Computed values

With DLPNO-CCSD(T)/CBS//B3LYP-D4 plus ωB97M-V/SMD solvation, we obtain for the solution-phase reaction HF + SiF3(SiH2OH) → SiHF3 + SiH2F(OH) (solvent: water) (1 M in pure H2O, no dissociation, no explicit solvent waters) (remark: checked against only a few measurements; the continuum hydrates HF too weakly) a reaction free energy at 25 °C of -162.2 kJ/mol.
Calculations on the reaction N-H* + HfCp(NMe2)3 → N-Hf(C5H5)(NMe2)2* + HNMe2 (HfCp(NMe2)3 = (cyclopentadienyl)tris(dimethylamido)hafnium) at a full inhibitor layer of 1,2,4-triazole (bound by triazole + NH2* → C2H2N3* + NH3; 3.4 per nm²) on a-Si3N4 with 4.3 NH2/nm² and 4.3 NH/nm² (1.16 nm² periodic slab model) with ωB97M-V//r2SCAN+rVV10 (remark: not checked against measurements; an unconfirmed saddle; its edge-sharing tetrahedra may be unusually reactive; one patch of a glass that a learned potential made; the slab has a lower form) yield an apparent barrier (transition state vs. separated reactants) of -0.36 eV, a surface reaction barrier starting from the adsorbed state of 0.62 eV and a change in transition-state energy due to the inhibitor (inhibited − uninhibited, most favorable site on each) of 0.18 eV.
With DFT (r2SCAN), we obtain for an O atom (bonded to 1 In and 4 Zn at 1.99 to 2.31 Å) in non-crystalline In-Zn oxide of metal composition In:Zn = 1:3 (defect-free, melt-quenched sample 3) (remark: such values missed their lab check; a learned potential made the glass) a C_Q(¹⁷O) of -1.23 MHz and an EFG asymmetry parameter η of 0.49.
Calculations on strontium niobium oxide (Sr2Nb5O9) (P4/mmm) (relaxed using the r2SCAN functional) with r2SCAN + SOC yield a Fermi velocity averaged over the Fermi surface of 5.79 ×10⁵ m/s.